{"formula": "Mg₄Au₂Ag₃", "sg": "P-3m1", "case": "neutral vacant silver site (14-fold site), 36-site supercell", "xc": "GGA-PBEsol", "mean density of states in a window of roughly ±0.4 eV centred on EF [states/eV per atom]": 0.280}
{"formula": "ε-Fe2N-type W₂C", "case": "scandium-on-tungsten substitution, 1 of 18 replaced", "xc": "vdW-DF-C09", "mean density of states in a window of roughly ±0.4 eV centred on EF [states/eV per atom]": 0.500}
{"formula": "Co₄NiCu", "sg": "P-6", "case": "zinc-on-copper substitution, 1 of 6 replaced", "xc": "vdW-DF2", "mean density of states in a window of roughly ±0.4 eV centred on EF [states/eV per atom]": 1.090, "DOS spin polarization near EF [%]": -65.30, "largest on-site spin moment [Bohr magnetons]": 1.596}
{"formula": "Ti17PbO18", "sg": "R3m", "xc": "HISS", "mean density of states in a window of roughly ±0.4 eV centred on EF [states/eV per atom]": 0.130}